{"compound": "Ag2SnGeBr6", "space_group": "R3", "method": "r2SCAN+rVV10", "conduction-band density-of-states effective mass [m0]": 3.6, "CB effective density of states at room temperature [cm^-3]": 1.7e+20, "spacing of the two lowest CBs [eV]": 0.05, "hole effective mass mh* [m0]": 0.88, "valence-band density-of-states effective mass [m0]": 0.88, "effective valence band density of states (300 K) [cm^-3]": 2.1e+19}
{"compound": "CaCuGe₂O₆", "space_group": "No. 15", "method": "r2SCAN shifted to the HSE06 gap", "long-wavelength refractive index": 1.73, "electronic part of the relative permittivity (εel)": 3.00, "optical constant n at 589 nm": 1.76, "long-wavelength birefringence": 0.048, "birefringence (λ = 589 nm)": 0.052, "Abbe number": 37}
{"compound": "CaAg₄Si₂", "space_group": "No. 65", "method": "r2SCAN", "reflectance at 450 nm [%]": 49, "reflectance at 550 nm [%]": 52, "reflectance at 633 nm [%]": 56, "reflectance at 650 nm [%]": 56}
{"compound": "FeNiPd₆", "space_group": "No. 123", "method": "r2SCAN", "cell volume per atom [Å³/atom]": 14.2}
{"compound": "AgMg(SO₄)₂", "space_group": "No. 2", "method": "r2SCAN", "elastic stiffness constant C45 [GPa]": -6.8, "elastic stiffness constant C46 [GPa]": 1.6, "elastic stiffness constant C56 [GPa]": -0.1}
{"compound": "BaY₂Ge₃O₁₀", "space_group": "No. 11", "method": "r2SCAN", "B0 [GPa]": 95}
{"compound": "Zn₂MnSbO₆", "space_group": "No. 11", "method": "r2SCAN+U shifted to the HSE06 gap", "long-wavelength refractive index": 2.12, "electronic part of the relative permittivity (εel)": 4.49, "optical constant n at 589 nm": 2.20, "long-wavelength birefringence": 0.152, "birefringence (λ = 589 nm)": 0.191, "E_onset (direct absorption, α = 1/μm) [eV]": 2.93}
{"compound": "Ba₂Cu₄GaGe₃", "space_group": "No. 115", "method": "r2SCAN", "reflectance at 450 nm [%]": 32, "reflectance at 550 nm [%]": 49, "reflectance at 633 nm [%]": 59, "reflectance at 650 nm [%]": 59}
{"compound": "RhAl7", "space_group": "Fm-3m", "method": "r2SCAN", "avg. Bader vol. (Rh) [Å3]": 25.0, "avg. Bader vol. (Al) [Å3]": 13.7}
{"compound": "Au₈Ga₂Sn", "space_group": "No. 12", "method": "r2SCAN", "electronic density of states N(EF) with SO coupling [per eV per atom]": 0.36}
{"compound": "Ba₈InSn₂", "space_group": "No. 12", "method": "r2SCAN", "net magnetization [μB per atom]": 0.00}
{"compound": "Sr6Sb3P", "space_group": "P21/c", "method": "r2SCAN+rVV10", "shear elastic modulus [GPa]": 13.9, "Young's modulus [GPa]": 36.3, "Poisson coefficient": 0.31, "ρ [g cm⁻³]": 3.97, "bulk modulus of elasticity [GPa]": 30.8, "A^U": 0.57}
{"compound": "Ba₃CdSi₂O₈", "space_group": "No. 164", "method": "r2SCAN", "energy separation between the two highest valence bands [eV]": 0.00}
{"compound": "LiRh2Zn3", "space_group": "Cmmm", "method": "r2SCAN", "ρλ product along the least favorable axis [×10⁻¹⁶ Ω m²]": 17.2}
{"compound": "Fe₃Ge₂", "space_group": "No. 166", "method": "r2SCAN", "cell volume per atom [Å³/atom]": 13.8}
{"compound": "YSc2Pt9", "space_group": "P4/mmm", "method": "r2SCAN", "DOS at the Fermi level [per eV per atom]": 0.74}
{"compound": "La₅Ge₂Te", "space_group": "No. 140", "method": "r2SCAN", "cell volume per atom [Å³/atom]": 31.0}
{"compound": "Fe2TaTe3", "space_group": "P21/m", "method": "r2SCAN+rVV10", "saturation magnetization [T]": 0.39, "spin polarization at EF [%]": -49}
{"compound": "La₄RhGa₁₂", "space_group": "No. 229", "method": "r2SCAN", "formation energy from the elements [eV atom⁻¹]": -0.63}
{"compound": "Ag2HfTe3", "space_group": "C2/m", "method": "r2SCAN+rVV10", "energy separation between the two highest valence bands [eV]": 0.02}
{"compound": "WP₄", "space_group": "No. 15", "method": "r2SCAN", "elastic stiffness constant C11 [GPa]": 325, "elastic stiffness constant C12 [GPa]": 121, "elastic stiffness constant C13 [GPa]": 53.6, "elastic stiffness constant C22 [GPa]": 321, "elastic stiffness constant C23 [GPa]": 43.3, "elastic stiffness constant C33 [GPa]": 306}
{"compound": "IrAlSi", "space_group": "No. 31", "method": "r2SCAN", "cell volume per atom [Å³/atom]": 14.3}
{"compound": "Ba₂Ag₃Ga₅", "space_group": "No. 115", "method": "r2SCAN", "shear elastic modulus [GPa]": 18.4, "Young's modulus [GPa]": 49.5, "Poisson coefficient": 0.35, "ρ [g cm⁻³]": 6.76, "bulk modulus of elasticity [GPa]": 54.3, "A^U": 0.08}
{"compound": "SrWF₆", "space_group": "No. 148", "method": "r2SCAN+U", "E_VBM − E_VBM(opposite spin) [eV]": 3.88, "fully spin-polarised energy range at the bottom of the conduction band [eV]": 1.05}